DFT results

When the reaction Al(CH3CH(CH2)CH3)(Cp)* → Al(Cp)* + CH3CH(CH2)CH3* on Al-terminated γ-TiAl(110) is calculated with harmonic transition-state theory on rev-vdW-DF2 (remark: this method missed its lab check on barriers; no saddle, as the path falls straight to the products), the log10 of the forward rate constant in s⁻¹ (200 °C) is 12.0, the log10 of the forward rate constant in s⁻¹ (300 °C) is 12.1, the log10 of the forward rate constant in s⁻¹ (400 °C) is 12.1 and the log10 of the backward rate constant in s⁻¹ (300 °C, per site at unit coverages) is 11.4.

We ran harmonic transition-state theory on RPBE//rev-vdW-DF2 on the reaction Rh(acac)(cod)* → Rh(CH3C(O)CHC(CH2)O)(cod)* + H* on Rh(111) precovered with 5.1 H per nm² (1.57 nm² cell, acac: acetylacetonate, cod: 1,5-cyclooctadiene) (remark: may be too fast, as any rise to the separated fragments isn't counted; the reactant is unbound in this method, so this means little) and found that its log10 of the forward rate constant in s⁻¹ (200 °C) is 8.1, its log10 of the forward rate constant in s⁻¹ (300 °C) is 8.9 and its log10 of the forward rate constant in s⁻¹ (400 °C) is 9.5.

We ran harmonic transition-state theory on RPBE//rev-vdW-DF2 on the formation of AlCl* and CH3CH(CH2)CH3* from Al(CH3CH(CH2)CH3)Cl* on the RuAl(100) surface terminated by aluminum and found that its log10 of the forward rate constant in s⁻¹ (200 °C) is 3.7, its log10 of the forward rate constant in s⁻¹ (300 °C) is 5.3, its log10 of the forward rate constant in s⁻¹ (400 °C) is 6.4 and its log10 of the backward rate constant in s⁻¹ (300 °C, per site at unit coverages) is 7.0.

We ran harmonic transition-state theory on rev-vdW-DF2 on the elementary step CNH* → CN* + H* on the Ru/Si-terminated (110) surface of RuSi in the CsCl structure type (remark: this method missed its lab check on barriers) and found that its log10 of the forward rate constant in s⁻¹ (200 °C) is 0.8, its log10 of the forward rate constant in s⁻¹ (300 °C) is 2.8, its log10 of the forward rate constant in s⁻¹ (400 °C) is 4.2 and its log10 of the backward rate constant in s⁻¹ (300 °C, per site at unit coverages) is 6.2.